We ran r2SCAN+rVV10//rev-vdW-DF2 on SiH3Cl adsorbed on a silicon-terminated Mo3Si(110) slab precovered with 7.4 bromine atoms per nm² (surface cell area 1.35 nm²) (remark: the same calculation in rev-vdW-DF2 missed its lab check on clean surfaces) and found that its adsorption energy (negative if bound) is -0.27 eV.

We ran HSE06 on r2SCAN geometries on a Zn atom (bonded to 4 O; 3.60 Å from the defect) at an O vacancy (charge +2; the missing O was bonded to 2 In and 2 Zn; nearest metals Zn at 2.2 Å, In at 2.5 Å, Zn at 2.6 Å, In at 2.6 Å and Zn at 3.3 Å) in amorphous oxide of In and Zn in the atomic ratio 1:2 (remark: such values missed their lab check; a learned potential made the glass) and found that its quadrupole coupling C_Q of ⁶⁷Zn is 25.9 MHz.